Calculated properties

Task: estimate the RPBE result for the (100) surface plane of tetragonal MgMnGe (space group P4/nmm) (7.8 Å film) (remark: doubtful: it includes the strain energy of another functional's geometry).
Answer: surface formation energy 1.13 J/m2

Task: estimate the DFT (PBEsol) result for trigonal PtSeTe (space group P3m1).
Answer: a-axis lattice constant 3.914 Å and unit cell dimension c 4.932 Å

Q: What does rVV10 give for orthorhombic ordered Hf0.5Ti0.5MoSi2 (space group Pmm2)?
A: The DOS within ~0.4 eV of EF is 0.585 states/eV per atom.

Task: estimate the DFT (LDA) result for AgAu3 (space group P-3m1).
Answer: DOS within ~0.4 eV of EF 0.277 states/eV per atom, highest phonon frequency at q = 0 for the cell used in the calculation 173.6 cm⁻¹ and enthalpy of mixing ΔH_mix with respect to pure P63/mmc gold and P63/mmc silver -24.87 meV atom⁻¹

Task: estimate the LAK result for trigonal GeSi3C3Sn (space group P3m1).
Answer: DOS within ~0.4 eV of EF 0.107 states/eV per atom

Task: estimate the DFT (PBE) result for the (010) surface plane of orthorhombic Ga3Sb2P (space group Imm2) (18.7 Å film).
Answer: electron affinity χ 4.03 eV

Q: What does optB88-vdW give for the (010) surface plane of orthorhombic ordered Ta0.5Nb0.5 (space group Cmmm) (9.3 Å film) (remark: doubtful: it includes the strain energy of another functional's geometry)?
A: The surface formation energy is 2.40 J/m2.

Q: What does DFT (PBEsol) give for the (111) surface plane of cubic silver oxide (space group Pn-3m) (13.6 Å film)?
A: The avg. NN distance rNN is 2.040 Å, the separation of the film's two opposite outermost atomic planes is 12.17 Å and the shortest nearest-neighbor distance is 2.015 Å.

Task: estimate the PBEsol+D3(BJ) result for trigonal BaSr2Hg3 (space group P-3m1).
Answer: DOS within ~0.4 eV of EF 0.638 states/eV per atom

Task: estimate the DFT (r2SCAN) result for cubic ordered Hf0.75Zr0.25N (space group Pm-3m).
Answer: bulk elastic modulus 285 GPa

Task: estimate the vdW-DF-cx result for a 2D form of ScBiSb2Se2Te4 (remark: doubtful).
Answer: electron affinity χ 4.67 eV

Q: What does DFT (PBE) give for the (110) surface plane of cubic NiMg (space group Pm-3m) (10.6 Å film) (remark: doubtful: it includes the strain energy of another functional's geometry)?
A: The surface formation energy is 1.18 J/m2.